Simulation summary

| formula | space group | theory | result |
|---|---|---|---|
| PbCuO2 | Imma | r2SCAN meta-GGA | ρ$_{calc}$ 8.87 g cm⁻³; decomposition energy (negative if stable) 37 meV atom⁻¹; cohesive energy 4.07 eV per atom |
| Li$_{4}$Fe$_{3}$AlO$_{8}$ | R$\bar{3}$m, #166 | r2SCAN+U | ρ$_{calc}$ 4.10 g cm⁻³ |
| K2Ni(OH)6 | R-3 | DFT (PBE) | V/N 10.1 Å³/atom |
| Cs$_{2}$Co$_{2}$O$_{5}$ | Cmcm, #63 | r2SCAN+U | ρ$_{calc}$ 3.86 g cm⁻³ |